Computed values

tetragonal Ga1 In2 Sb3 [I4̄m2]
functional: PBE
calculated band gap: 0.0 eV

BeTe [F-43m], at 6 GPa
functional: HSE06
calculated band gap: 2.4 eV
measured: BeTe (zinc blende, F-43m) at ambient pressure: band gap = 2.8 eV (300 K, indirect, optical reflection)

trigonal Ga1 N3 Sc1 Y1 [P3m1], (0001)-plane biaxial strain: -0.75%
functional: rVV10
calculated band gap: 0.8 eV

anduoite (RuAs₂), (001)-plane biaxial strain: +2%
functional: PBE0@PBE
calculated band gap: 1.6 eV
measured: unstrained RuAs2 (Pnnm): optical gap = 0.8 eV (300 K, direct, approximate)